r2SCAN gives ordered LiTaIrGa$_{0.5}$Al$_{0.5}$ in P-4m2 an avg. Bader charge (Li) of 0.83 e, an avg. Bader charge (Ta) of 1.23 e, an avg. Bader charge (Ir) of -2.97 e, an avg. Bader charge (Ga) of 0.05 e and an avg. Bader charge (Al) of 1.76 e.
r2SCAN gives Mn3 Sn1 in Pmmn an avg. Bader charge (Mn) of 0.23 e and an avg. Bader charge (Sn) of -0.69 e.
r2SCAN gives Fe2 Pu1 Si2 in C2/m an avg. Bader charge (Pu) of 1.37 e, an avg. Bader charge (Fe) of -0.05 e and an avg. Bader charge (Si) of -0.63 e.
r²SCAN+rVV10 gives Ac1 Bi3 S6 in P2$_{1}$/m an avg. Bader charge (Bi) of 1.39 e, an avg. Bader charge (Ac) of 2.07 e and an avg. Bader charge (S) of -1.04 e.
r²SCAN+U predicts that ferrous titanate in P1 has an avg. Bader charge (Fe) of 1.51 e, an avg. Bader charge (Ti) of 2.35 e and an avg. Bader charge (O) of -1.29 e.
r2SCAN predicts that Ca1 In2 Mg3 in C2/m has an avg. Bader charge (Ca) of 1.35 e, an avg. Bader charge (Mg) of 1.17 e and an avg. Bader charge (In) of -2.42 e.
r2SCAN predicts that Y5FeAg2 in Pbam has an avg. Bader charge (Y) of 1.30 e, an avg. Bader charge (Fe) of -2.48 e and an avg. Bader charge (Ag) of -2.01 e.
r²SCAN+rVV10 predicts that C$_{13}$H$_{11}$NO$_{5}$S in P-1 has an avg. Bader charge (C) of 0.40 e, an avg. Bader charge (H) of 0.09 e, an avg. Bader charge (O) of -1.11 e, an avg. Bader charge (N) of -0.74 e and an avg. Bader charge (S) of 0.08 e.
r2SCAN gives Ag1 Ga1 Sc1 in Imm2 an avg. Bader charge (Sc) of 1.56 e, an avg. Bader charge (Ag) of -0.98 e and an avg. Bader charge (Ga) of -0.57 e.
r2SCAN predicts that Ca1 Mn1 N2 in Pnma has an avg. Bader charge (Ca) of 1.50 e, an avg. Bader charge (Mn) of 1.35 e and an avg. Bader charge (N) of -1.42 e.
r2SCAN predicts that ordered CaAuIn$_{1.5}$Ga$_{0.5}$ in Cm has an avg. Bader charge (Ca) of 1.39 e, an avg. Bader charge (Au) of -1.35 e, an avg. Bader charge (In) of -0.01 e and an avg. Bader charge (Ga) of -0.04 e.
r²SCAN+rVV10 predicts that Ca1 Cl4 Na1 Tl1 in Imma has an avg. Bader charge (Na) of 0.89 e, an avg. Bader charge (Tl) of 0.75 e, an avg. Bader charge (Ca) of 1.60 e and an avg. Bader charge (Cl) of -0.81 e.